First-principles data

| Formula | Case | Method | Remark | Result |
|---|---|---|---|---|
| polar o-phase (Pca21) Hf0.5Zr0.5O2 (001) layer between two grounded Co-terminated CoSi2 (001) contacts | 8 cation planes thick, ordered alloy, fluorite-type CoSi2 strained to fit the film, abrupt single-domain model, polarization counted from cubic fluorite, at the interface that the polarization points away from | r²SCAN+rVV10 | not checked against measurements; the electrode is strained by up to 5.1% | areal density of contacts from the film's O to the electrode's Co 15.1 per nm²; shortest length of contacts from the film's O to the electrode's Co 2.02 Å; mean length of contacts from the film's O to the electrode's Co 2.03 Å; areal density of contacts from the film's Hf to the electrode's Co 11.4 per nm²; shortest length of contacts from the film's Hf to the electrode's Co 3.21 Å; mean length of contacts from the film's Hf to the electrode's Co 3.45 Å |
| F-terminated Si(100)-(2×1) (one F per dimer atom) | etch step F2(g) → F (on a further Si) + F (on the site's neighbour Si and the site's own Sn), with the surface's Si-Sn (the named bond) parted (the first reaction of F2 near the Sn-Si back bond of (*Si)2SnF2; once the site has reacted with 1 F2; Sn in place of the reacting Si atom), supercell cross-section 1.18 nm² | transition-state theory on rev-vdW-DF2//r²SCAN+rVV10 | r2SCAN+rVV10 missed its lab check on barriers; another bond may react more easily; the saddle may be that of another motion | log10 of the rate of crossing the barrier in s⁻¹ (from the gas at 1 Torr, per free site, 25 °C) 4.2; log10 of the rate of crossing the barrier in s⁻¹ (from the gas at 1 Torr, per free site, 250 °C) 3.9; log10 of the rate of crossing the barrier in s⁻¹ (from the gas at 1 Torr, per free site, 600 °C) 3.9 |